With PBEsol, we obtain for Sn2PbCdS3Se (space group Pm) (remark: without LO-TO splitting) a maximum zone-center phonon frequency (no LO-TO splitting) of 236 cm⁻¹. With SevenNet-l3i5 (machine-learned potential), we obtain for hexagonal Pd2Ge (space group P-62m) (remark: without LO-TO splitting) a maximum zone-center phonon frequency (no LO-TO splitting) of 212 cm⁻¹. Calculations on LiScSn2O6 (space group R3) with PBEsol (remark: without LO-TO splitting) yield a maximum zone-center phonon frequency (no LO-TO splitting) of 671 cm⁻¹. Calculations on K2SnNbO6 (space group Fm-3m) with MACE-MPA-0 (machine-learned potential) (remark: without LO-TO splitting) yield a maximum zone-center phonon frequency (no LO-TO splitting) of 736 cm⁻¹. Calculations on Na2LiInBr2Cl4 (space group P1) (-1.6% uniaxial strain along [100]) with PBEsol (remark: without LO-TO splitting) yield a maximum zone-center phonon frequency (no LO-TO splitting) of 277 cm⁻¹. Calculations on MgLaYAl (space group F-43m) with HSE06 (remark: without LO-TO splitting) yield a maximum zone-center phonon frequency (no LO-TO splitting) of 219 cm⁻¹. With PBEsol, we obtain for LaRa2SbO6 (space group R-3) (ε_[11-20] = +0.75%, uniaxial) (remark: without LO-TO splitting) a maximum zone-center phonon frequency (no LO-TO splitting) of 699 cm⁻¹. Calculations on CV2 (space group P-3m1) with GFN1-xTB (tight binding) (remark: without LO-TO splitting) yield a maximum zone-center phonon frequency (no LO-TO splitting) of 424 cm⁻¹. Calculations on ZrNi2P2 (space group I4/mmm) with r2SCAN (remark: without LO-TO splitting) yield a maximum zone-center phonon frequency (no LO-TO splitting) of 445 cm⁻¹. Calculations on Li2MgSnSe2Te2 (space group C2) with r2SCAN (remark: without LO-TO splitting) yield a maximum zone-center phonon frequency (no LO-TO splitting) of 345 cm⁻¹. With PET-OMAD-S (machine-learned potential), we obtain for PbGe7 (space group I-42m) (remark: without LO-TO splitting) a maximum zone-center phonon frequency (no LO-TO splitting) of 270 cm⁻¹. As measured, unstrained Ga2O3 (β, C2/m) has a highest zone-centre phonon of 772 cm⁻¹ (298 K, Ag(10), highest Raman-active mode). Calculations on Ga2O3 (space group Pbcn) (ε_[001] = -2%, uniaxial) with HSE06 (remark: without LO-TO splitting) yield a maximum zone-center phonon frequency (no LO-TO splitting) of 767 cm⁻¹. Calculations on anti-Ruddlesden–Popper Bi2Ca4O with r2SCAN (remark: without LO-TO splitting) yield a maximum zone-center phonon frequency (no LO-TO splitting) of 317 cm⁻¹. Calculations on VTi3C2N2 (space group R-3m) with PBEsol (remark: without LO-TO splitting) yield a maximum zone-center phonon frequency (no LO-TO splitting) of 718 cm⁻¹. With MACE-MPA-0 (machine-learned potential), we obtain for GaTi6C (space group R-3) (remark: without LO-TO splitting) a maximum zone-center phonon frequency (no LO-TO splitting) of 568 cm⁻¹. With PBEsol, we obtain for GaHf5N4 (space group I4/m) (under 6 GPa pressure) (remark: without LO-TO splitting) a maximum zone-center phonon frequency (no LO-TO splitting) of 545 cm⁻¹. Calculations on AgCuGa2Te3S (space group Cm) (-1.5% biaxial strain in the (001) plane) with PET-MAD-S 1.6+D3(BJ) (machine-learned potential) (remark: without LO-TO splitting) yield a maximum zone-center phonon frequency (no LO-TO splitting) of 312 cm⁻¹. Calculations on FeTi3 (space group Immm) with r2SCAN (remark: without LO-TO splitting) yield a maximum zone-center phonon frequency (no LO-TO splitting) of 288 cm⁻¹. Calculations on PtLaTe (space group P-6m2) with PET-OMat-S (machine-learned potential) (remark: without LO-TO splitting) yield a maximum zone-center phonon frequency (no LO-TO splitting) of 169 cm⁻¹. Calculations on ordered Cd0.4Hg0.4Zn0.2S (space group R3m) with Stillinger-Weber (force field) (remark: without LO-TO splitting) yield a maximum zone-center phonon frequency (no LO-TO splitting) of 440 cm⁻¹. With PET-OMAD-S (machine-learned potential), we obtain for Zr7Au (space group P4/mmm) (remark: doubtful: it relaxed to a cell whose proportions differ from the given one's by over 8%; without LO-TO splitting) a maximum zone-center phonon frequency (no LO-TO splitting) of 185 cm⁻¹. Calculations on Au6VTa (space group Cmmm) with r2SCAN (remark: without LO-TO splitting) yield a maximum zone-center phonon frequency (no LO-TO splitting) of 180 cm⁻¹. With rVV10, we obtain for Sn2WMoSe8 (space group P3m1) (remark: without LO-TO splitting) a maximum zone-center phonon frequency (no LO-TO splitting) of 297 cm⁻¹. With HSE06, we obtain for PdNi2S4 (space group Cmmm) (remark: without LO-TO splitting) a maximum zone-center phonon frequency (no LO-TO splitting) of 359 cm⁻¹.